When the (0 1 0) surface of Bi$_2$SnAu$_2$ (P2$_1$/m) (8.6 Å thick film) is calculated with DFT-HSE06 (remark: doubtful: it includes the strain energy of another functional's geometry), the surface energy is 0.34 J/m2. When the (1 1 0) surface of AlCuNi$_2$ (Pmmm) (4.1 Å thick film) is calculated with DFT-r2SCAN, the surface energy is 1.84 J/m2. When the (100) surface of YCu2Si2 (I4/mmm) (3.9 Å film) is calculated with PET-OMAD-S (machine-learned potential), the surface energy is 1.68 J/m2. We ran optB88-vdW on a (001)-oriented surface of Rb2MoO2S2 (No. 15) (4.2 Å film) (remark: doubtful: it includes the strain energy of another functional's geometry) and found that its surface energy is 0.26 J/m2. When the (1 0 0) surface of Ga$_5$P$_2$Sb$_3$ (Imm2) (8.3 Å thick film) is calculated with DFT (LDA) (remark: doubtful: it includes the strain energy of another functional's geometry), the surface energy is 0.70 J/m2. We ran DFT-PBEsol on the (1 0 0) surface of SnMgO$_2$ (Ama2) (14.5 Å thick film) and found that its surface energy is 0.68 J/m2. We ran SOGGA on the (001) surface of LaZrCu (Cmcm) (9.9 Å film) (remark: doubtful: it includes the strain energy of another functional's geometry) and found that its surface energy is 1.33 J/m2. When the (1 1 0) surface of AlCo$_2$Ta$_2$Sb (I$\bar{4}$2d) (4.1 Å thick film) is calculated with SevenNet-l3i5 (machine-learned potential), the surface energy is 1.66 J/m2. When the (1 1 0) surface of Ti$_3$NbHfC$_5$ (I4mm) (8.8 Å thick film) is calculated with DFT-PBEsol, the surface energy is 1.76 J/m2. When the (0 1 0) surface of Sn$_4$AgAuNi$_2$ (C2/m) (8.2 Å thick film) is calculated with r2SCAN+rVV10, the surface energy is 1.26 J/m2. We ran HSEsol on the (1 0 0) surface of Zn$_4$Th (I4/mmm) (4.2 Å thick film) (remark: doubtful: it includes the strain energy of another functional's geometry) and found that its surface energy is 1.42 J/m2. When the (100) surface of Ti5InBi2 (I4/mcm) (10.6 Å film) is calculated with SevenNet-0 (machine-learned potential), the surface energy is 1.01 J/m2. We ran DFT-HSE06 on the (1 0 0) surface of Ta$_8$Ti (I4/mmm) (14.7 Å thick film) (remark: doubtful: it includes the strain energy of another functional's geometry) and found that its surface energy is 2.58 J/m2. We ran r2SCAN+SOC on the (1 1 0) surface of SrBaSi (F$\bar{4}$3m) (13.6 Å thick film) (remark: doubtful: it includes the strain energy of another functional's geometry) and found that its surface energy is 0.55 J/m2. When the (11$\bar{2}$0) surface of Ca$_4$N$_2$ClI (R$\bar{3}$m) (7.4 Å thick film) is calculated with DFT (LDA) (remark: doubtful: it includes the strain energy of another functional's geometry), the surface energy is 0.98 J/m2. When the (1 0 0) surface of InNi$_2$Lu$_2$ (P4/mbm) (7.2 Å thick film) is calculated with HISS+SOC (remark: doubtful: it includes the strain energy of another functional's geometry), the surface energy is 1.47 J/m2. We ran DFT-r2SCAN on the (311) surface of L12 TiCo3 (Pm-3m) (6.4 Å film) (remark: doubtful) and found that its surface energy is 2.58 J/m2. When the (1 0 0) surface of PdV$_4$ (Fmmm) (6.1 Å thick film) is calculated with SevenNet-l3i5 (machine-learned potential), the surface energy is 2.36 J/m2. We ran DFT-r2SCAN on the (100) surface of HfAg3 (P4/nmm) (8.0 Å film) and found that its surface energy is 1.44 J/m2. When the (0 1 0) surface of CdSbO$_2$Cl (P2$_1$/m) (8.0 Å thick film) is calculated with DFT-r2SCAN, the surface energy is 0.49 J/m2. When the (100) surface of Al5P2As3 (C2) (4.4 Å film) is calculated with vdW-DF-cx (remark: doubtful: it includes the strain energy of another functional's geometry), the surface energy is 1.58 J/m2. We ran HISS on the (0 0 1) surface of Ga$_6$Ti$_5$Hf (Immm) (17.9 Å thick film) (remark: doubtful: it includes the strain energy of another functional's geometry) and found that its surface energy is 1.89 J/m2. When the (1 0 0) surface of Hf$_2$B$_3$ (Cmcm) (3.4 Å thick film) is calculated with DFT-PBEsol, the surface energy is 3.44 J/m2. When the (11-20) surface of CaZn (R-3m) (6.5 Å film) is calculated with HSEsol (remark: doubtful: it includes the strain energy of another functional's geometry), the surface energy is 0.77 J/m2. When the (1 0 0) surface of Au$_3$Yb (Pmmn) (9.9 Å thick film) is calculated with DFT-HSE06 (remark: doubtful: it includes the strain energy of another functional's geometry), the surface energy is 0.68 J/m2. We ran SOGGA on the (100) surface of HfPtPdCu (I-4m2) (7.9 Å film) (remark: doubtful: it includes the strain energy of another functional's geometry) and found that its surface energy is 2.49 J/m2. We ran r2SCAN+SOC on the (0001) surface of Zn$_6$RuCa$_2$ (P$\bar{3}$m1) (5.8 Å thick film) and found that its surface energy is 0.90 J/m2. We ran DFT-HSE06 on the (0001) surface of neptunium triiodide (P6$_3$/m) (9.1 Å thick film) (remark: not the ground state; doubtful: it includes the strain energy of another functional's geometry) and found that its surface energy is -0.05 J/m2. When the (1 0 1) surface of TaCaGe (P4/nmm) (10.8 Å thick film) is calculated with DFT-HSE06 (remark: doubtful: it includes the strain energy of another functional's geometry), the surface energy is 1.72 J/m2. When the (10$\bar{1}$1) surface of RaAs$_2$O$_6$ (P$\bar{3}$1m) (3.5 Å thick film) is calculated with DFT-r2SCAN, the surface energy is 0.37 J/m2. We ran DFT-r2SCAN on the (1 0 1) surface of PdTi$_5$Sb$_2$ (I4/mcm) (11.5 Å thick film) and found that its surface energy is 1.59 J/m2. When the (1 1 0) surface of PtIrGe$_4$ (I4$_1$/amd) (4.2 Å thick film) is calculated with DFT-r2SCAN, the surface energy is 1.00 J/m2.